Simulation summary

| Formula | Symmetry | Functional | ρ_calc [g/cm³] | Average distance from each atom to its closest neighbor [Å] | Lattice parameter a [Å] | Lattice parameter b [Å] | Cell length c [Å] | Lattice angle β of the conventional cell [deg] |
|---|---|---|---|---|---|---|---|---|
| Hf₃TaRh₄ | Cm | PBEsol | 13.89 | 2.653 | 6.162 | 8.777 | 5.320 | 110.4 |